Simulation summary

With DFT-r2SCAN, we obtain for cleavage along a (111) plane doped with Ga at Ir sites in iridium (Fm3̄m, No. 225) (Ga coverage 3.91 atoms nm⁻² or 1 per 4 primitive 1×1 cells, no net cell charge, cleavage through a 2.22 Å interlayer gap, Ga on the relaxed free surface after separation) a work function (of the face with Ga) of 5.22 eV.

Calculations on the cobalt(202̄1) surface (P6₃/mmc, No. 194) (unreconstructed stepped surface, (101̄1) terraces with closely spaced top two planes, PBEsol minimum-energy edge termination with 8-fold coordinated Co as its least coordinated atom) with r2SCAN+rVV10 on rescaled PBEsol geometries (remark: not checked against measurements) yield a work function of 4.82 eV. As measured, Co (hcp, P63/mmc) has a work function of 5 eV.